Simulation summary

Within r²SCAN, O vacancy near the amorphous HfO₂/amorphous InGa₃Zn₂O₈ interface (0.9 Å into the amorphous HfO2 from interface 2, at a site bonded to 2 Hf + 1 Zn) (remark: one site in one model; one charge is only metastable; not converged with the cell's size; a lower structure may be missing; the same calculation in HSE06 missed its lab check) is found to have a transition level above valence band of amorphous InGa3Zn2O8 (+2/+1) of 2.76 eV and a transition level above valence band of amorphous InGa3Zn2O8 (+2/0) of 2.39 eV. Within TASK, near-interfacial H_i defect in an a-Al₂O₃/a-InGa₃Zn₂O₈ stack (0.6 Å into the amorphous InGa3Zn2O8 from interface 1, bonded to 1 O at charge +1, bonded to 1 Zn at charge -1) (remark: one site in one model; one charge is only metastable; the same calculation in HSE06 missed its lab check) is found to have a transition level above valence band of amorphous InGa3Zn2O8 (+1/0) of 4.44 eV.